Calculated properties

Be17Hf2 (R-3m), Zr_Hf defect, 1 in 4 by DFT (r2SCAN) → substitution energy -0.1 eV
AsSe2 (C2), 2D form, 1 layer by HSE06+D3 → cleavage energy 0.2 J/m2
Ti3Si2Ge4 (C2) by PET-MAD-S 1.6 (machine-learned potential) → bulk modulus 114 GPa
Rb2TiF5 (Immm), (010) surface, 9.5 Å film by DFT (r2SCAN) → net moment 0.1 μB/atom
Sb2Se3, Bi substituting for Se (site 1 of 2) in a sheet, 1 in 18 by PET-OMat-S (machine-learned potential) → substitution energy 1.2 eV
YRuIn5 (P4/mmm), Va_Y^0 defect, 28-atom cell by DFT (r2SCAN) → density of states within about 0.4 eV of the Fermi level 0.469 states/eV per atom
Pb4Se3Te (P21/m) by hybrid DFT (HSE06) → lattice constant a 10.83 Å, lattice constant b 4.422 Å, lattice constant c 10.84 Å, density 8.092 g/cm³, mean distance to the nearest neighbour 3.089 Å, β of the conventional cell 109.4 °
Pb3CdSSe3 (Cm), (010) surface, 8.4 Å film by hybrid DFT (HSE06) → computed band gap 2.1 eV